trigonal NaLiCdO₂ (P3m1, trigonal), biaxially strained by +3% in the (112̄0) plane
functional: r2SCANh
calculated min. direct gap: 2.085 eV

trigonal ordered In₀.₂₅Ga₀.₇₅P₀.₇₅Sb₀.₂₅ (P3m1, trigonal), biaxially strained by +0.8% in the (112̄0) plane
functional: HSEsol+SOC
remark: doubtful: the gap is so narrow that the bands may be crossed or inverted
calculated min. direct gap: 0.109 eV

orthorhombic ordered Cd₀.₂₅Hg₀.₅Zn₀.₂₅Te₀.₂₅S₀.₇₅ (Amm2, orthorhombic)
functional: B1WC
calculated min. direct gap: 0.868 eV

orthorhombic V₂MoO₈ (Cmm2, orthorhombic), +2% biaxial (001) strain at constant perpendicular cell length
functional: HSE06
calculated min. direct gap: 2.546 eV

rhombohedral ordered In₀.₇₅Al₀.₂₅P₀.₇₅As₀.₂₅ (R3m, rhombohedral)
functional: HSE06
calculated min. direct gap: 1.698 eV

trigonal Sr₃SSe₂ (P3̄m1, trigonal), under 1 GPa pressure
functional: HSE06
calculated min. direct gap: 3.713 eV

tetragonal Ba₄Ge₃O₁₀ (I4/mmm, tetragonal)
functional: GW (G₀W₀@PBEsol)
calculated min. direct gap: 2.059 eV

monoclinic SnPbGe₄S₂Te₄ (Cm, monoclinic), biaxially strained by +1.5% in the (001) plane
functional: GLLB-SC
calculated min. direct gap: 1.061 eV